Simulation summary

At the GGA-PBEsol level, La2Hg2Cd12Zn3 in R-3m shows a fully quasi-harmonic average linear thermal expansivity at 300 K using the PBEsol functional of 27.1 10⁻⁶/K and a magnitude ratio of negative to positive mode contributions to the CTE at 300 K (PBEsol) of 0.0 %.
At the GGA-PBEsol level, cubic TbNi₂Sn in #225 shows a fully quasi-harmonic average linear thermal expansivity at 300 K using the PBEsol functional of 20.2 10⁻⁶/K and a magnitude ratio of negative to positive mode contributions to the CTE at 300 K (PBEsol) of 0.0 %.
According to GGA-PBEsol, hexagonal Cs₂Mo₃As₃ in #187 has a fully quasi-harmonic average linear thermal expansivity at 300 K using the PBEsol functional of 20.4 10⁻⁶/K, a magnitude ratio of negative to positive mode contributions to the CTE at 300 K (PBEsol) of 0.0 % and an isentropic temperature-pressure coefficient (PBEsol, 300 K) of 11.0 K/GPa.
According to GGA-PBEsol, cubic Th₃Sb₄ in #220 has a fully quasi-harmonic average linear thermal expansivity at 300 K using the PBEsol functional of 9.3 10⁻⁶/K and a magnitude ratio of negative to positive mode contributions to the CTE at 300 K (PBEsol) of 0.0 %.